Simulation summary

## BGaH$_{3}$KO$_{10}$P$_{2}$ (C2/c)
DFT (r2SCAN) results
bulk modulus divided by modulus of rigidity: 1.54
v$_{l}$: 6.39 km/s
transverse sound velocity: 3.77 km/s
average speed of sound: 4.17 km/s
Θ$_{D}$: 572 K
κ$_{ph}$,min: 1.6 W/(m·K)

## La$_{2}$RhSn$_{3}$ (Cm)
DFT (r2SCAN) results
occupation n_5d per La atom: 2.2
occupied La 5d band centre relative to E$_{F}$: -2.02 eV
occupation n_4f per La atom: 0.2
occupied La 4f band centre relative to E$_{F}$: -1.45 eV
occupation n_4d per Rh atom: 8.4
occupied Rh 4d band centre relative to E$_{F}$: -2.25 eV